Calculated properties

tetragonal BiSc₈S₄ (space group I4/m), (210) surface | r2SCAN+rVV10 | surface energy 1.1 J/m2
InSbTe3 (space group R3m), (0001) surface | r²SCAN | surface energy 0.1 J/m2
trigonal ScTiO (space group P3m1), (011̄1) surface | r²SCAN | surface energy 1.2 J/m2
trigonal CaZn₂Sb₂ (space group P3̄m1), (101̄3) surface | r²SCAN | surface energy 0.5 J/m2